At the PBEsol ΔSCF on r²SCAN+rVV10 geometries level, a Sn atom (in ClHOSn; bonded to O and Cl, and to 2 O of the surface) of the adsorbed product of the step O-SnCl3* + H2O → O-SnCl2(OH)* + HCl (earlier: SnCl4 binds at O-H and loses Cl as HCl) on ZnO(0001) (wurtzite, hydroxylated, 5.6 bridging OH/nm²) (areal coverage of 0.92 per square nanometer) (remark: its lab check passed, but had no case like this; the slab has an unscreened polarization field; the slab's own field lowers the top's lines by roughly 0.2 eV against the substrate's; its calibration, in a metal, may not carry over; the product may have lower forms; less sure, as electrons probably drifted into a level that the hole pulls down) shows a binding energy E$_{b}$ of the tin 3d5/2 level with respect to the vacuum level of the surface without adsorbates (calibrated to one measured line) of 489.80 eV.